Simulation summary

Q: What does scalar-relativistic r2SCAN give for a free pair of neutral copper and yttrium atoms (lowest state identified, spin-unrestricted SCF)?
A: The total spin squared ⟨S²⟩ at an interatomic distance of 1.2 Å is 2.12, the total spin squared ⟨S²⟩ at an interatomic distance of 1.3 Å is 2.16, the total spin squared ⟨S²⟩ at an interatomic distance of 1.4 Å is 2.16, the total spin squared ⟨S²⟩ at an interatomic distance of 1.5 Å is 2.14, the total spin squared ⟨S²⟩ at an interatomic distance of 1.6 Å is 2.10 and the total spin squared ⟨S²⟩ at an interatomic distance of 1.8 Å is 2.01.

Q: What does scalar-relativistic r2SCAN give for a free pair of neutral argon and osmium atoms (lowest state identified, spin-unrestricted SCF)?
A: The total spin squared ⟨S²⟩ at an interatomic distance of 1.3 Å is 2.01, the total spin squared ⟨S²⟩ at an interatomic distance of 1.4 Å is 2.02, the total spin squared ⟨S²⟩ at an interatomic distance of 1.5 Å is 2.02, the total spin squared ⟨S²⟩ at an interatomic distance of 1.6 Å is 2.01, the total spin squared ⟨S²⟩ at an interatomic distance of 1.8 Å is 2.07 and the total spin squared ⟨S²⟩ at an interatomic distance of 2 Å is 6.01.

Task: estimate the scalar-relativistic r2SCAN result for a free pair of neutral germanium and zirconium atoms (lowest state identified, spin-unrestricted SCF).
Answer: total spin squared ⟨S²⟩ at an interatomic distance of 0.3 Å 0.00, total spin squared ⟨S²⟩ at an interatomic distance of 0.35 Å 0.00, total spin squared ⟨S²⟩ at an interatomic distance of 0.4 Å 0.00, total spin squared ⟨S²⟩ at an interatomic distance of 0.45 Å 0.00, total spin squared ⟨S²⟩ at an interatomic distance of 0.5 Å 0.00 and total spin squared ⟨S²⟩ at an interatomic distance of 0.6 Å 2.01

Task: estimate the scalar-relativistic r2SCAN result for a free pair of neutral indium and tellurium atoms (lowest state identified, spin-unrestricted SCF).
Answer: total spin squared ⟨S²⟩ at an interatomic distance of 0.8 Å 3.76, total spin squared ⟨S²⟩ at an interatomic distance of 0.9 Å 0.76, total spin squared ⟨S²⟩ at an interatomic distance of 1 Å 0.75, total spin squared ⟨S²⟩ at an interatomic distance of 1.1 Å 0.75, total spin squared ⟨S²⟩ at an interatomic distance of 1.2 Å 0.75 and total spin squared ⟨S²⟩ at an interatomic distance of 1.3 Å 0.75

Task: estimate the scalar-relativistic r2SCAN result for a free pair of neutral beryllium and lutetium atoms (lowest state identified, spin-unrestricted SCF).
Answer: total spin squared ⟨S²⟩ at an interatomic distance of 0.45 Å 0.81, total spin squared ⟨S²⟩ at an interatomic distance of 0.5 Å 0.79, total spin squared ⟨S²⟩ at an interatomic distance of 0.6 Å 0.77, total spin squared ⟨S²⟩ at an interatomic distance of 0.7 Å 0.76, total spin squared ⟨S²⟩ at an interatomic distance of 0.8 Å 0.76 and total spin squared ⟨S²⟩ at an interatomic distance of 0.9 Å 0.76

Q: What does scalar-relativistic r2SCAN give for an isolated pair of neutral Zn and Zr atoms (lowest electronic state found, spin-unrestricted)?
A: The total spin squared ⟨S²⟩ at an interatomic distance of 0.3 Å is 2.00, the total spin squared ⟨S²⟩ at an interatomic distance of 0.35 Å is 2.01, the total spin squared ⟨S²⟩ at an interatomic distance of 0.4 Å is 2.01, the total spin squared ⟨S²⟩ at an interatomic distance of 0.45 Å is 2.01, the total spin squared ⟨S²⟩ at an interatomic distance of 0.5 Å is 2.02 and the total spin squared ⟨S²⟩ at an interatomic distance of 0.6 Å is 6.03.

Q: What does scalar-relativistic r2SCAN give for an isolated Li⁰–Li⁰ atom pair (lowest state identified, spin-unrestricted SCF)?
A: The total spin squared ⟨S²⟩ at an interatomic distance of 1.2 Å is 2.00, the total spin squared ⟨S²⟩ at an interatomic distance of 1.3 Å is 2.00, the total spin squared ⟨S²⟩ at an interatomic distance of 1.4 Å is 0.00, the total spin squared ⟨S²⟩ at an interatomic distance of 1.5 Å is 0.00, the total spin squared ⟨S²⟩ at an interatomic distance of 1.6 Å is 0.00 and the total spin squared ⟨S²⟩ at an interatomic distance of 1.8 Å is 0.00.

Task: estimate the scalar-relativistic r2SCAN result for an isolated pair of neutral In and Hg atoms (lowest electronic state found, spin-unrestricted).
Answer: total spin squared ⟨S²⟩ at an interatomic distance of 1.5 Å 0.76, total spin squared ⟨S²⟩ at an interatomic distance of 1.6 Å 0.76, total spin squared ⟨S²⟩ at an interatomic distance of 1.8 Å 0.76, total spin squared ⟨S²⟩ at an interatomic distance of 2 Å 0.76, total spin squared ⟨S²⟩ at an interatomic distance of 2.2 Å 0.76 and total spin squared ⟨S²⟩ at an interatomic distance of 2.4 Å 0.76

Q: What does scalar-relativistic r2SCAN give for a free pair of neutral helium and antimony atoms (lowest state identified, spin-unrestricted SCF)?
A: The total spin squared ⟨S²⟩ at an interatomic distance of 1.4 Å is 0.76, the total spin squared ⟨S²⟩ at an interatomic distance of 1.5 Å is 0.76, the total spin squared ⟨S²⟩ at an interatomic distance of 1.6 Å is 0.76, the total spin squared ⟨S²⟩ at an interatomic distance of 1.8 Å is 0.76, the total spin squared ⟨S²⟩ at an interatomic distance of 2 Å is 3.75 and the total spin squared ⟨S²⟩ at an interatomic distance of 2.2 Å is 3.75.

Task: estimate the scalar-relativistic r2SCAN result for an isolated pair of neutral Sc and Lu atoms (lowest electronic state found, spin-unrestricted).
Answer: total spin squared ⟨S²⟩ at an interatomic distance of 0.3 Å 2.01, total spin squared ⟨S²⟩ at an interatomic distance of 0.35 Å 2.01, total spin squared ⟨S²⟩ at an interatomic distance of 0.4 Å 2.13, total spin squared ⟨S²⟩ at an interatomic distance of 0.45 Å 2.07, total spin squared ⟨S²⟩ at an interatomic distance of 0.5 Å 2.03 and total spin squared ⟨S²⟩ at an interatomic distance of 0.6 Å 2.00

Task: estimate the scalar-relativistic r2SCAN result for an isolated pair of neutral Ar and Ag atoms (lowest electronic state found, spin-unrestricted).
Answer: total spin squared ⟨S²⟩ at an interatomic distance of 0.6 Å 0.76, total spin squared ⟨S²⟩ at an interatomic distance of 0.7 Å 0.75, total spin squared ⟨S²⟩ at an interatomic distance of 0.8 Å 0.75, total spin squared ⟨S²⟩ at an interatomic distance of 0.9 Å 0.75, total spin squared ⟨S²⟩ at an interatomic distance of 1 Å 0.76 and total spin squared ⟨S²⟩ at an interatomic distance of 1.1 Å 0.75

Task: estimate the scalar-relativistic r2SCAN result for a free pair of neutral zinc and krypton atoms (lowest state identified, spin-unrestricted SCF).
Answer: total spin squared ⟨S²⟩ at an interatomic distance of 2 Å 0.00, total spin squared ⟨S²⟩ at an interatomic distance of 2.2 Å 0.00, total spin squared ⟨S²⟩ at an interatomic distance of 2.4 Å 0.00, total spin squared ⟨S²⟩ at an interatomic distance of 2.6 Å 0.00, total spin squared ⟨S²⟩ at an interatomic distance of 2.8 Å 0.00 and total spin squared ⟨S²⟩ at an interatomic distance of 3 Å 0.00

Q: What does scalar-relativistic r2SCAN give for a free pair of neutral lithium and calcium atoms (lowest state identified, spin-unrestricted SCF)?
A: The total spin squared ⟨S²⟩ at an interatomic distance of 2.2 Å is 0.98, the total spin squared ⟨S²⟩ at an interatomic distance of 2.4 Å is 0.99, the total spin squared ⟨S²⟩ at an interatomic distance of 2.6 Å is 0.78, the total spin squared ⟨S²⟩ at an interatomic distance of 2.8 Å is 0.78 and the total spin squared ⟨S²⟩ at an interatomic distance of 3 Å is 0.78.

Q: What does scalar-relativistic r2SCAN give for an isolated pair of neutral Cu atoms (lowest electronic state found, spin-unrestricted)?
A: The total spin squared ⟨S²⟩ at an interatomic distance of 0.6 Å is 0.00, the total spin squared ⟨S²⟩ at an interatomic distance of 0.7 Å is 2.01, the total spin squared ⟨S²⟩ at an interatomic distance of 0.8 Å is 6.00, the total spin squared ⟨S²⟩ at an interatomic distance of 0.9 Å is 2.01, the total spin squared ⟨S²⟩ at an interatomic distance of 1 Å is 2.01 and the total spin squared ⟨S²⟩ at an interatomic distance of 1.1 Å is 0.50.

Task: estimate the scalar-relativistic r2SCAN result for a free pair of neutral helium and strontium atoms (lowest state identified, spin-unrestricted SCF).
Answer: total spin squared ⟨S²⟩ at an interatomic distance of 0.3 Å 2.02, total spin squared ⟨S²⟩ at an interatomic distance of 0.35 Å 2.02, total spin squared ⟨S²⟩ at an interatomic distance of 0.4 Å 2.02, total spin squared ⟨S²⟩ at an interatomic distance of 0.45 Å 2.02, total spin squared ⟨S²⟩ at an interatomic distance of 0.5 Å 2.01 and total spin squared ⟨S²⟩ at an interatomic distance of 0.6 Å 0.00

Task: estimate the scalar-relativistic r2SCAN result for an isolated pair of neutral K and Ge atoms (lowest electronic state found, spin-unrestricted).
Answer: total spin squared ⟨S²⟩ at an interatomic distance of 1.1 Å 0.76, total spin squared ⟨S²⟩ at an interatomic distance of 1.2 Å 0.76, total spin squared ⟨S²⟩ at an interatomic distance of 1.3 Å 0.76, total spin squared ⟨S²⟩ at an interatomic distance of 1.4 Å 0.76, total spin squared ⟨S²⟩ at an interatomic distance of 1.5 Å 0.76 and total spin squared ⟨S²⟩ at an interatomic distance of 1.6 Å 0.76